crystal & symmetry & method & result \\
\hline
Ca5Pa3N8 & R-3m & r2SCAN & mean Bader basin volume (Ca) 12.5 Å³; mean Bader basin volume (Pa) 17.1 Å³; mean Bader basin volume (N) 16.4 Å³ \\
Ca2Rh12Si7 & P-3 & r2SCAN & mean Bader basin volume (Ca) 12.3 Å³; mean Bader basin volume (Rh) 17.5 Å³; mean Bader basin volume (Si) 11.0 Å³ \\
La3CO2 & P-3m1 & r2SCAN & mean Bader basin volume (La) 21.2 Å³; mean Bader basin volume (C) 18.7 Å³; mean Bader basin volume (O) 14.9 Å³ \\
K2Sc2HfS6 & C2/m & r2SCAN & mean Bader basin volume (K) 21.5 Å³; mean Bader basin volume (Sc) 10.1 Å³; mean Bader basin volume (Hf) 12.2 Å³; mean Bader basin volume (S) 31.3 Å³ \\
In2Ga8Al & P4/mmm & r2SCAN & mean Bader basin volume (In) 23.9 Å³; mean Bader basin volume (Ga) 20.4 Å³; mean Bader basin volume (Al) 12.4 Å³ \\
MgZrCo2 & P4/mmm & r2SCAN & mean Bader basin volume (Mg) 5.8 Å³; mean Bader basin volume (Zr) 14.0 Å³; mean Bader basin volume (Co) 21.1 Å³ \\
K3Zn2NiF9 & P-3m1 & r2SCAN+U & mean Bader basin volume (K) 17.4 Å³; mean Bader basin volume (Zn) 8.3 Å³; mean Bader basin volume (Ni) 8.6 Å³; mean Bader basin volume (F) 13.3 Å³ \\
Na7O2I3 & I4/mmm & r2SCAN & mean Bader basin volume (Na) 9.6 Å³; mean Bader basin volume (O) 22.4 Å³; mean Bader basin volume (I) 53.9 Å³ \\
Cs2Cu3HfF12 & R-3m & r2SCAN+U & mean Bader basin volume (Cs) 37.9 Å³; mean Bader basin volume (Cu) 9.1 Å³; mean Bader basin volume (Hf) 9.7 Å³; mean Bader basin volume (F) 15.2 Å³ \\
BaSr2GeO & P4/mmm & r2SCAN+rVV10 & mean Bader basin volume (Ba) 27.3 Å³; mean Bader basin volume (Sr) 20.9 Å³; mean Bader basin volume (Ge) 51.2 Å³; mean Bader basin volume (O) 15.7 Å³ \\
Y5Mg4Ga & P4/mmm & r2SCAN & mean Bader basin volume (Y) 22.3 Å³; mean Bader basin volume (Mg) 30.1 Å³; mean Bader basin volume (Ga) 34.2 Å³ \\
Mg3TiCo2 & Fd-3m & r2SCAN & mean Bader basin volume (Mg) 7.7 Å³; mean Bader basin volume (Ti) 12.4 Å³; mean Bader basin volume (Co) 30.8 Å³ \\